Computed values

Pd6S (#163), face: (0 0 1) by RPBE (remark: on (0001)) → potential of zero charge in RPBE 0.42 V, double layer's capacitance in RPBE 14.0 μF/cm²
Ru2Sn3 (#121), face: (0 0 1) by RPBE (remark: on (001)) → potential of zero charge in RPBE -0.70 V, double layer's capacitance in RPBE 21.3 μF/cm²
In5Sn6 (#12), face: (0 1 0) by RPBE (remark: on (010)) → potential of zero charge in RPBE -1.03 V, double layer's capacitance in RPBE 21.0 μF/cm²